Calculated properties

Formula & Space group & Case & Functional & Remark & Result \\
\hline
half-Heusler titanium cobalt antimonide & - & point defect V_Ti⁰, 24 atoms per supercell, pure elements as reference & r2SCAN & - & ΔEf 3.71 eV \\
monoclinic ordered TiSi0.5Ge1.5 & C2 & - & rev-vdW-DF2 & doubtful: it includes the strain energy of another functional's geometry & enthalpy of formation -0.40 eV atom⁻¹ \\
rhombohedral AlTa & R-3m & (11-20) surface, film 8.8 angstroms in thickness & PET-OMat-S (machine-learned potential) & - & γ_surf 1.78 J/m^2 \\
monoclinic ordered GaTe0.5Se0.5 & Cm & point defect V_Te⁰ (site 2 of 3), 36 atoms per supercell, pure elements as reference & SevenNet-0 (machine-learned potential) & doubtful: it includes the strain energy of another functional's geometry & ΔEf 1.42 eV \\
orthorhombic CoYC2 & Amm2 & (010) surface, film 11.3 angstroms in thickness & PET-OMat-S (machine-learned potential) & - & γ_surf 2.28 J/m^2 \\
orthorhombic TaTiSi4 & F222 & - & r2SCAN & - & D(E) averaged from about 0.4 eV below to about 0.4 eV above EF 0.260 states/eV per atom \\
NaPd3O4 & Pm-3n & neutral Na-on-Pd antisite, 32-atom cell, from the pure elements & r2SCAN & - & ΔEf 0.01 eV \\
rhombohedral strontium nitride chloride & R-3m & point defect Cu_Sr, 1 of 14 replaced & PBE & - & a-axis lattice constant 3.850 Å; lattice parameter c 21.53 Å; average bond length at the dopant site (3 nearest neighbors) 2.110 Å; relative change in volume per atom -2.259 % \\